Simulation summary

Q: What does r²SCAN+rVV10 give for Pb3Cd2S5 in I4/mmm?
A: The ΔE_f is -0.73 eV atom⁻¹.

Q: What does r²SCAN+SOC give for tetragonal Sc5As4S in I4/mmm (remark: doubtful: it includes the strain energy of another functional's geometry)?
A: The ΔE_f is -1.74 eV atom⁻¹.

Q: What does rev-vdW-DF2 give for tetragonal ScMn2Ga4 in I4/mmm (remark: doubtful: it includes the strain energy of another functional's geometry)?
A: The ΔE_f is -0.29 eV atom⁻¹.

Task: estimate the DFT-r2SCAN result for Ag3LaAs2 in P-3m1.
Answer: ΔE_f -0.59 eV atom⁻¹

Task: estimate the PET-OMAD-S (machine-learned potential) result for orthorhombic ordered Mg0.5Hg0.5Te in Pmn21.
Answer: ΔE_f -0.47 eV atom⁻¹

Task: estimate the PET-OMAD-S (machine-learned potential) result for monoclinic TlCuSnTe3 in P21/m.
Answer: ΔE_f -0.14 eV atom⁻¹

Q: What does DFT-r2SCAN give for CaCoRuSiGe in P4mm?
A: The ΔE_f is -0.55 eV atom⁻¹.

Task: estimate the r²SCAN-L result for trigonal Sn3SSe3Te2 in P3m1 (remark: doubtful: it includes the strain energy of another functional's geometry).
Answer: ΔE_f -0.29 eV atom⁻¹

Q: What does DFT-PBEsol give for orthorhombic CdInBr3 in Pnma?
A: The ΔE_f is -0.89 eV atom⁻¹.

Task: estimate the DFT-r2SCAN result for monoclinic SrSnP2O8 in C2/m.
Answer: ΔE_f -2.63 eV atom⁻¹

Task: estimate the RPA@r²SCAN result for rhombohedral Sc2InN in R-3m.
Answer: ΔE_f -1.23 eV atom⁻¹

Task: estimate the vdW-DF3-opt1 result for hexagonal YIrP in P-6m2.
Answer: ΔE_f -1.19 eV atom⁻¹

Task: estimate the DFT-PBEsol result for monoclinic B3AlN2As2 in Pm.
Answer: ΔE_f -0.28 eV atom⁻¹

Task: estimate the DFT-r2SCAN result for tetragonal TiNbMo6 in P4/mmm.
Answer: ΔE_f -0.11 eV atom⁻¹

Task: estimate the DFT-PBEsol result for orthorhombic Ti3Ni5Al4 in Pmm2.
Answer: ΔE_f -0.46 eV atom⁻¹

Q: What does DFT (LDA) give for tetragonal Pt2CuAl in P4/mmm?
A: The ΔE_f is -0.73 eV atom⁻¹.

Q: What does DFT-r2SCAN give for orthorhombic Y6CdIn5 in Cmmm?
A: The ΔE_f is -0.60 eV atom⁻¹.

Task: estimate the DFT-PBEsol result for rhombohedral Ga3Al4P6Sb in R3m.
Answer: ΔE_f -0.42 eV atom⁻¹

Task: estimate the DFT-r2SCAN result for trigonal Ga3BN2P2 in P3m1.
Answer: ΔE_f 0.12 eV atom⁻¹

Task: estimate the MS-B86bl result for tetragonal Ti2MnIn in P4/mmm.
Answer: ΔE_f -0.28 eV atom⁻¹

Task: estimate the rVV10 result for trigonal TaW3Se5Te3 in P3m1.
Answer: ΔE_f -0.15 eV atom⁻¹

Task: estimate the SevenNet-l3i5 (machine-learned potential) result for monoclinic Co2AgCu in Cm.
Answer: ΔE_f 0.15 eV atom⁻¹

Q: What does PET-OMAD-S (machine-learned potential) give for SnZnSe2 in P4/mmm?
A: The ΔE_f is -0.36 eV atom⁻¹.

Task: estimate the TM result for cubic MgAu2Al in Fm-3m.
Answer: ΔE_f -0.41 eV atom⁻¹

Q: What does DFT-r2SCAN give for triclinic Sr6FeCoC8 in P-1 (remark: doubtful)?
A: The ΔE_f is -0.09 eV atom⁻¹.

Q: What does SevenNet-l3i5 (machine-learned potential) give for orthorhombic MoNiB2 in Pnma (remark: doubtful: it relaxed to a cell whose proportions differ from the given one's by over 8%)?
A: The ΔE_f is -0.41 eV atom⁻¹.

Q: What does DFT-r2SCAN give for cubic YbPd2 in Fd-3m (remark: doubtful: two programs disagree under PBEsol)?
A: The ΔE_f is -0.93 eV atom⁻¹.

Q: What does MS2 give for tetragonal KAlSe2 in I-42d (remark: doubtful: it includes the strain energy of another functional's geometry)?
A: The ΔE_f is -1.21 eV atom⁻¹.

Task: estimate the SevenNet-l3i5 (machine-learned potential) result for tetragonal YTi2As3 in I4/mmm.
Answer: ΔE_f -0.97 eV atom⁻¹

Task: estimate the DFT-PBEsol result for tetragonal Fr2PdH4 in I4/mmm.
Answer: ΔE_f -0.27 eV atom⁻¹

Task: estimate the DFT-PBEsol result for tetragonal Ta2RuSi2 in P4/mbm.
Answer: ΔE_f -0.61 eV atom⁻¹

Q: What does MACE-MPA-0 (machine-learned potential) give for tetragonal Ba2SrInO in P4/mmm?
A: The ΔE_f is -1.28 eV atom⁻¹.